Computed values

Task: estimate the r2SCAN result for F$_{6}$Se (Im$\bar{3}$m) (under 6 GPa pressure) (remark: doubtful).
Answer: harmonic mean of the directional hole effective masses 4.689 m_e

Q: What does r2SCAN give for Cd$_{6}$MgS$_{7}$ (R3m) (+1.5% biaxial (0001) strain at constant perpendicular cell length)?
A: The harmonic mean of the directional hole effective masses is 0.457 m_e, the elastic strain energy is 4.096 meV atom⁻¹ and the mean biaxial stress (tension positive) is 1.969 GPa.

Task: estimate the OFR2 result for Mo$_{2}$O$_{8}$PbTl$_{2}$ (R$\bar{3}$m) (remark: doubtful).
Answer: harmonic mean of the directional hole effective masses 1.270 m_e

Task: estimate the rev-vdW-DF2 result for CTe$_{2}$ (P4$_{2}$/mnm).
Answer: harmonic mean of the directional hole effective masses 0.447 m_e